Calculated properties

1. AlN(101̄0)/NbO interface: r2SCAN areal energy density of the interface -1.58 J/m²
2. GaN(0001̄)/Ni₃Sn₄ interface: r2SCAN areal energy density of the interface 1.40 J/m²
3. AlGaN₂(0001̄)/Ta interface: r2SCAN areal energy density of the interface -0.07 J/m²
4. rhombohedral CaCN₂(011̄2)/cubic ZrO₂(111) heterointerface: r2SCAN+rVV10 with HSE06 band edges hole barrier from CaCN₂ into ZrO₂ 1.21 eV, electron barrier from ZrO₂ into CaCN₂ 1.07 eV
5. hexagonal BeO(101̄0) deposited on cubic Pt(100): r2SCAN+rVV10 (remark: this method missed its lab check) bulk-crystal DC dielectric constant of the film material in the thickness direction 6.71, ion-clamped dielectric constant of the film's bulk crystal perpendicular to the film plane 2.95
6. cubic ZnTe(110)/cubic NaI(100) heterointerface: r2SCAN+rVV10 with HSE06 band edges hole barrier from ZnTe into NaI 1.24 eV, electron barrier from NaI into ZnTe -1.19 eV
7. hexagonal WN(101̄0) on a 4H SiC(101̄0) substrate: r2SCAN+rVV10 with HSE06 band edges (remark: this method failed a lab check: a barrier's change between two metals on one substrate) n-SBH 1.78 eV, p-SBH 1.36 eV
8. monoclinic Ta₂Se₃(101̄) on a cubic InSb(100) substrate: r2SCAN+rVV10 with HSE06 band edges (remark: this method failed a lab check: a barrier's change between two metals on one substrate) n-SBH 0.20 eV, p-SBH -0.11 eV